Simulation summary

Q: What does r2SCAN meta-GGA give for SrNbF₆ (#225)?
A: The volumetric mass density is 2.87 g/cm3, the formation energy with respect to competing phases is 65 meV atom⁻¹ and the cohesive energy is 5.30 eV/atom.

Task: estimate the r²SCAN+rVV10 result for Ba₂ZrS₆ (#137).
Answer: volumetric mass density 4.23 g/cm3, formation energy with respect to competing phases 43 meV atom⁻¹ and cohesive energy 4.96 eV/atom

Task: estimate the r²SCAN+rVV10 result for Ba4Bi4Te4S7 (C2/m).
Answer: volumetric mass density 5.87 g/cm3, formation energy with respect to competing phases 62 meV atom⁻¹, cohesive energy 3.85 eV/atom and density of states at the Fermi energy 0.09 per eV per atom

Experiment gives NiP2 (Pa-3) a density of 4.7 g/cm³ (pyrite).
Task: estimate the DFT (PBE) result for cubic NiP₂ (#205).
Answer: volumetric mass density 4.91 g/cm3, cohesive energy 4.31 eV/atom and density of states at the Fermi energy 0.11 per eV per atom

Q: What does DFT (PBE) give for Heusler Co₂NbAl (#225)?
A: The volumetric mass density is 7.45 g/cm3, the formation energy with respect to competing phases is -43 meV atom⁻¹, the cohesive energy is 5.55 eV/atom and the density of states at the Fermi energy is 0.25 per eV per atom.

Q: What does r2SCAN meta-GGA give for Ba₂PdO₃ (#71)?
A: The volumetric mass density is 6.78 g/cm3, the formation energy with respect to competing phases is -72 meV atom⁻¹ and the cohesive energy is 4.98 eV/atom.

Task: estimate the r²SCAN+rVV10 result for RbK₄Cl₅ (#47).
Answer: volumetric mass density 2.01 g/cm3, formation energy with respect to competing phases 44 meV atom⁻¹ and cohesive energy 3.35 eV/atom

Task: estimate the r2SCAN meta-GGA result for K₄Cd₂SnAs₄ (#121).
Answer: volumetric mass density 3.96 g/cm3, formation energy with respect to competing phases 37 meV atom⁻¹ and cohesive energy 2.36 eV/atom

Q: What does r2SCAN meta-GGA give for LiMoF₄ (#65)?
A: The volumetric mass density is 4.27 g/cm3 and the cohesive energy is 4.58 eV/atom.

Q: What does r2SCAN meta-GGA give for Ba2ZnI4F2 (P-4m2)?
A: The volumetric mass density is 4.83 g/cm3, the formation energy with respect to competing phases is 26 meV atom⁻¹ and the cohesive energy is 3.71 eV/atom.

Q: What does r2SCAN meta-GGA give for BaBe₂P₂ (#164)?
A: The volumetric mass density is 3.82 g/cm3, the formation energy with respect to competing phases is 144 meV atom⁻¹ and the cohesive energy is 4.00 eV/atom.

Task: estimate the r²SCAN+U result for BaMn₃O₄ (#121).
Answer: volumetric mass density 5.10 g/cm3 and formation energy with respect to competing phases 96 meV atom⁻¹